We ran DFT-PBEsol on a cluster of 6 Mo atoms on adsorbate-free Si(100) in the p(2×2) buckled-dimer reconstruction (lowest form found, unreacted with the surface) (remark: the same calculation in r2SCAN+rVV10 missed its lab check; an atom lies within the surface; may include a change of the surface itself; rests on an intact structure that is metastable against reacting with the surface; a cluster reacted with the surface in this method; the heaped form may be barely stable, or a saddle; the flat form isn't level) and found that its formation energy per atom relative to the bulk metal is 1.15 eV, its per-atom atomization energy of the supported cluster, to free atoms and the bare surface is 5.97 eV and its fragmentation energy into adsorbed clusters of 3 and 3 atoms is 1.38 eV.
When a substrate-free ultrathin film of anatase-type TiO₂ (parent space group I41/amd, (101) orientation, 6 cation layers) (2×1 cell, bare, doped with 1 Mg for Ti and 1 O vacancy per 39 Å² cell, dopants in the second cation layer) is calculated with PBEsol on r²SCAN+rVV10 geometries (remark: not checked against measurements), the solution energy (taking up rock-salt MgO and giving off rutile TiO2) is 1.324 eV per Mg and the vacuum-level offset of the doped film minus that of the undoped film (dopant-side face relative to the opposite face) is -0.33 eV.
When C on Ge's site next to N on Ge's site in diamond-cubic Ge (space group Fd-3m) (net spin 1 μB at charge -2 and 0 μB at charge -3) is calculated with r²SCAN + one-dimensional multiphonon theory with HSE06 coupling (remark: it has rearranged away from the named sites; one charge is never the lowest (negative U); depends on the cell's size; one charge would lose its carrier to a band; such values missed their lab check badly, and real capture can be far faster), the electron capture cross section by direct multiphonon emission at room temperature for the defect in charge state -2 is 1.5e-18 cm².
When gaseous CrO2F2 (name: difluorodioxochromium) is calculated with binary-encounter-Bethe (BEB) theory on G0W0 levels//ωB97X-D3(BJ) (remark: not checked against measurements), the total electron-impact ionization cross section Q_ion(200 eV) is 7.54 Å², the total electron-impact ionization cross section Q_ion(500 eV) is 5.02 Å² and the total electron-impact ionization cross section Q_ion(1000 eV) is 3.21 Å².
We ran PBEsol on HSE06 geometries on an O vacancy (charge +1; spin moment 1 μB; 3.0 Å into the amorphous Al2O3 from the interface at the Ga face (0001) of Al0.25Ga0.75N; nearest its centre are Al at 2.0 Å, Al at 2.2 Å and O at 2.2 Å) in a stack of Al₂O₃ on (0001) Al₀.₂₅Ga₀.₇₅N (remark: atoms' shifts narrowly missed their lab check; one small model of the interface; the glass has partly ordered) and found that its initial-state Al 2p XPS shift produced by the defect at a single atomic site 2.6 Å from its center is 0.56 eV, its initial-state O 1s XPS shift produced by the defect at a single atomic site 2.6 Å from its center is 0.68 eV, its initial-state contribution to the defect-induced O 1s binding-energy shift ΔE_B, averaged over 2 atoms 2.8 Å from the defect center (algebraically lower of 2 distinct shifts at that distance) is 0.54 eV, its defect-induced chemical shift of the oxygen 1s binding energy (initial state, one atom, higher-valued of 2 environments at 2.8 Å from the defect centre) is 0.59 eV, its defect-induced initial-state O 1s binding-energy shift for one atom 2.9 Å from the defect center (lower-valued of 2 site types at that distance) is 0.41 eV and its defect-induced chemical shift of the oxygen 1s binding energy (initial state, one atom, higher-valued of 2 environments at 2.9 Å from the defect centre) is 0.47 eV.
We ran rev-vdW-DF2 on an ordered monolayer of the amine C4H11N (R-NH2 → RNH2*, R = butyl) on bare β-Mo₂N-type tetragonal W₂N(001) (remark: this kind of calculation missed its lab check) and found that its molecular surface concentration (3.64 or 5.46, whichever has the lower energy per molecule) is 3.64 molecules/nm².
When one Ta adatom at the A step of Hf(0001), the step with a square microfacet is calculated with transition-state theory on PBEsol (remark: the same calculation in r2SCAN+rVV10 missed its lab check on barriers; functionals disagree on its spin), the hop frequency per pathway along the bottom of the step at 25 °C is 0.012 s⁻¹, the hop frequency per pathway along the bottom of the step at 100 °C is 9.3 s⁻¹, the hop frequency per pathway along the bottom of the step at 250 °C is 18000 s⁻¹ and the hop frequency per pathway along the bottom of the step at 400 °C is 1.2e+06 s⁻¹.
We ran DFT-r2SCAN on platinum at the [11̄0] tilt Σ11 (113) symmetric coincidence-site-lattice grain boundary in FCC Ir (substituting on the most open Ir site, one solute atom per 0.86 nm²) (remark: this method missed its lab check) and found that its E_seg relative to a substitutional site in bulk Ir (negative if bound) is -0.18 eV.